First-principles data

Ru(0001), with a quarter layer of O in hcp hollows (2×2), C atom (bonded to 3 H and N) of intact adsorbed HNEtMe, coverage 0.99 per nm² by r2SCAN ΔSCF on r2SCAN+rVV10 geometries (remark: its lab check passed, but had no case like this) => C 1s binding energy (referenced to the Fermi level, calibrated to one measured line) 285.42 eV
Ir(111), with a quarter layer of O in fcc hollows (2×2), C atom (bonded to O and 3 C) of intact adsorbed tBuOH, coverage 0.98 per nm² by PBEsol ΔSCF on r2SCAN+rVV10 geometries (remark: its lab check passed, but had no case like this) => C 1s binding energy (referenced to the Fermi level, calibrated to one measured line) 286.30 eV
clean (001) face of HfO2 in the monoclinic phase, C atom (bonded to 2 H, C and Zn, and to Hf of the surface) of intact adsorbed ZnEt2, adsorbate coverage of 0.95 per nm² by HSE06 ΔSCF on r2SCAN+rVV10 geometries (remark: its lab check passed, but had no case like this; the surface is metastable, as it has a lower form) => C 1s binding energy (referenced to the vacuum level of the adsorbate-free surface, calibrated to one measured line) 289.40 eV
La2O3(0001) (hexagonal, hydroxylated, 10.0 OH/nm²), C atom (in C12H29N3Ta; bonded to 3 H and C; one of 7 alike) of the adsorbed product of the step O-H* + Ta(NtBu)(NEt2)3 → O-Ta(NtBu)(NEt2)2* + HNEt2, adsorbate coverage of 0.83 per nm² by r2SCAN ΔSCF on r2SCAN+rVV10 geometries (remark: its lab check passed, but had no case like this; one of several forms of this termination; the surface is metastable, as it has a lower form; the product may have lower forms; a little less sure, as it converged slowly) => C 1s binding energy (referenced to the vacuum level of the adsorbate-free surface, calibrated to one measured line) 288.30 eV
hydroxylated α-Al2O3(0001) termination with 15.3 μ-OH/nm², C atom (in a molecule with no bond to the surface; bonded to 2 H, O and C; one of 3 alike) of intact adsorbed (3-aminopropyl)triethoxysilane, adsorbate coverage of 0.73 per nm² by HSE06 ΔSCF on r2SCAN+rVV10 geometries (remark: its lab check passed, but had no case like this) => C 1s binding energy (referenced to the vacuum level of the adsorbate-free surface, calibrated to one measured line) 291.43 eV
bare TiN(100) surface, C atom (in CH3O; bonded to 3 H and O) of the adsorbed product of the step MeOH → OMe* + H* (MeOH dissociates at a bond to H), adsorbate coverage of 0.86 per nm² by PBEsol ΔSCF on r2SCAN+rVV10 geometries (remark: its lab check passed, but had no case like this; the program warned about the relaxation's electronic state; the product may have lower forms; the hole is probably overscreened in this small cell) => C 1s binding energy (referenced to the Fermi level, calibrated to one measured line) 286.65 eV
bare Cu(111), C atom (bonded to 3 H and N; one of 8 alike) of intact adsorbed Sn(NMe2)4, coverage 0.67 per nm² by RPBE ΔSCF on r2SCAN+rVV10 geometries (remark: its lab check passed, but had no case like this; partly dissociated, with a bond stretched by over 18%; at best metastable, as a reacted form is lower; a charge-transfer final state, so the main line may lie higher) => C 1s binding energy (referenced to the Fermi level, calibrated to one measured line) 285.21 eV
α-cristobalite SiO2(101) with 4.9 Q³ silanols/nm², C atom (in C13H17O4Zr; bonded to 3 H and O) of the adsorbed product of the step O-Zr(MeCp)2(OMe)* + O3 → O-Zr(MeCp)(OMe)(MeCpO3)* (earlier: Zr(MeCp)2Me(OMe) binds at O-H and loses Me as CH4), adsorbate coverage of 0.61 per nm² by r2SCAN ΔSCF on r2SCAN+rVV10 geometries (remark: its lab check passed, but had no case like this; the product may have lower forms) => C 1s binding energy (referenced to the vacuum level of the adsorbate-free surface, calibrated to one measured line) 292.37 eV
bare Ge(100), with buckled dimers (p(2×2)), C atom (in CH3; bonded to 3 H, and to Ge of the surface) of the adsorbed product of the step InMe3 → InMe2* + Me*, coverage 0.78 per nm² by r2SCAN ΔSCF on r2SCAN+rVV10 geometries (remark: its lab check passed, but had no case like this; the product may have lower forms) => C 1s binding energy (referenced to the vacuum level of the adsorbate-free surface, calibrated to one measured line) 288.61 eV
bare W(110) surface, C atom (bonded to 3 H and C; 4.2 Å above the adsorbate-free surface's top heavy atom) of intact adsorbed ZnEt2, adsorbate coverage of 0.88 per nm² by RPBE ΔSCF on r2SCAN+rVV10 geometries (remark: its lab check passed, but had no case like this; at best metastable, as a reacted form is lower; a charge-transfer final state, so the main line may lie higher) => C 1s binding energy (referenced to the Fermi level, calibrated to one measured line) 284.38 eV
Pt(111), with a quarter layer of O in fcc hollows (2×2), C atom (in C5H5; bonded to H and 2 C; one of 2 alike) of the adsorbed product of the step RuCp2 → Ru(C5H5)* + C5H5*, coverage 0.94 per nm² by PBEsol ΔSCF on r2SCAN+rVV10 geometries (remark: its lab check passed, but had no case like this; the program warned about the relaxation's electronic state; the product may have lower forms) => C 1s binding energy (referenced to the Fermi level, calibrated to one measured line) 283.56 eV
AlN(10-10), with one NH2 on each top Al and one H on each top N, C atom (in C5H5Mg; bonded to H, 2 C and Mg; one of 3 alike) of the adsorbed product of the step N-H* + MgCp2 → N-Mg(C5H5)* + CpH, coverage 1.08 per nm² by HSE06 ΔSCF on r2SCAN+rVV10 geometries (remark: its lab check passed, but had no case like this; the product may have lower forms) => C 1s binding energy (referenced to the vacuum level of the adsorbate-free surface, calibrated to one measured line) 288.57 eV